Task: estimate the MS-B86bl result for RbTlZn2P2 [P-3m1].
Answer: enthalpy of formation -0.20 eV atom⁻¹

Q: What does hybrid DFT (HSE06) give for BaSrHfS4 [P2_1/m]?
A: The enthalpy of formation is -2.02 eV atom⁻¹.

Task: estimate the r2SCAN-L result for W2AlInS8 [Cm] (remark: doubtful: it includes the strain energy of another functional's geometry).
Answer: enthalpy of formation -0.68 eV atom⁻¹

Q: What does MACE-MPA-0 (machine-learned potential) give for Ru2Cu7 [Immm]?
A: The enthalpy of formation is 0.09 eV atom⁻¹.

Q: What does SevenNet-0 (machine-learned potential) give for Sr2ZrPbO6 [R3]?
A: The enthalpy of formation is -2.50 eV atom⁻¹.

Q: What does DFT (PBEsol) give for K2BiRuO6 [Fm-3m]?
A: The enthalpy of formation is -1.22 eV atom⁻¹.

Task: estimate the SCAN result for Na2HI [P4/mmm].
Answer: enthalpy of formation -0.73 eV atom⁻¹

Task: estimate the DFT (PBEsol) result for Co4SSe3 [Pmn2_1].
Answer: enthalpy of formation -0.31 eV atom⁻¹

Q: What does r2SCAN-L give for Nb2SiC [P63/mmc]?
A: The enthalpy of formation is -0.59 eV atom⁻¹.

Q: What does BEEF-vdW give for FeMoSe4 [P2/c]?
A: The enthalpy of formation is -0.22 eV atom⁻¹.

Q: What does DFT (PBEsol) give for Rh2CuNiAl2 [Cmmm]?
A: The enthalpy of formation is -0.24 eV atom⁻¹.

Task: estimate the SevenNet-0+D3(BJ) (machine-learned potential) result for NaLi3O4 [P1] (P1 order) (remark: doubtful: a label or description may not fit the structure that was computed).
Answer: enthalpy of formation -1.38 eV atom⁻¹

Task: estimate the RPA@r2SCAN result for CaPdSi2Ge [I4mm].
Answer: enthalpy of formation -0.42 eV atom⁻¹

Task: estimate the MACE-MPA-0 (machine-learned potential) result for NbNi [P4/mmm].
Answer: enthalpy of formation -0.14 eV atom⁻¹
In the lab, NbNi (phase not stated) shows a formation enthalpy of -45.2 kJ/mol.

Q: What does DFT (PBEsol) give for Ga3N2P [Cmc2_1]?
A: The enthalpy of formation is -0.43 eV atom⁻¹.

Q: What does hybrid DFT (HSE06) give for Cs2PbF2Cl4 [I4/mmm]?
A: The enthalpy of formation is -1.76 eV atom⁻¹.

Q: What does MACE-MPA-0 (machine-learned potential) give for NiCuAl4 [C2/m]?
A: The enthalpy of formation is -0.20 eV atom⁻¹.

Q: What does HSE06+D3(BJ) give for C22H25Br2NO2S2Ge [P-1]?
A: The enthalpy of formation is -0.11 eV atom⁻¹.

Task: estimate the RPA@r2SCAN result for TiGeSe [P4/nmm] (remark: doubtful: it includes the strain energy of another functional's geometry).
Answer: enthalpy of formation -0.85 eV atom⁻¹

Q: What does BEEF-vdW give for BiTaS4 [P2/m]?
A: The enthalpy of formation is -0.69 eV atom⁻¹.

Q: What does rev-vdW-DF2 give for Ti3Ru2Ga3 [P-62m] (remark: doubtful: it includes the strain energy of another functional's geometry)?
A: The enthalpy of formation is -0.47 eV atom⁻¹.

Q: What does PET-OMat-S (machine-learned potential) give for TaPtSi [F-43m]?
A: The enthalpy of formation is -0.35 eV atom⁻¹.

Q: What does DFT (PBEsol) give for Mg5S2SeTe2 [Cm]?
A: The enthalpy of formation is -1.11 eV atom⁻¹.

Task: estimate the r2SCAN+rVV10 result for Sn2Mo2S3Se5 [P3m1].
Answer: enthalpy of formation -0.44 eV atom⁻¹

Q: What does BEEF-vdW give for Ta3Au3Zn3Al2Ga [P-1] (remark: doubtful: it includes the strain energy of another functional's geometry)?
A: The enthalpy of formation is -0.10 eV atom⁻¹.

Q: What does DFT (LDA) give for ScSn2TaO6 [P4/mmm] (remark: doubtful: it includes the strain energy of another functional's geometry)?
A: The enthalpy of formation is -2.67 eV atom⁻¹.

Task: estimate the vdW-DF2 result for dehydroxylated pyrophyllite (Al2Si4O11) [P-1] (remark: doubtful: it includes the strain energy of another functional's geometry).
Answer: enthalpy of formation -2.98 eV atom⁻¹

Task: estimate the DFT (PBEsol) result for Hg4S2SeTe [I-42m].
Answer: enthalpy of formation -0.16 eV atom⁻¹

Q: What does DFT (r2SCAN) give for YAl2BP4 [Imm2]?
A: The enthalpy of formation is -0.27 eV atom⁻¹.

Task: estimate the SCAN result for antifluorite K2ReCl6 (remark: not the ground state).
Answer: enthalpy of formation -1.55 eV atom⁻¹
In the lab, it shows a formation enthalpy of -1333 kJ/mol.

Task: estimate the DFT (PBEsol) result for RhNi6Cu [P4/mmm].
Answer: enthalpy of formation 0.03 eV atom⁻¹

Q: What does DFT (r2SCAN) give for MnAu2In [Pmmm]?
A: The enthalpy of formation is -0.24 eV atom⁻¹.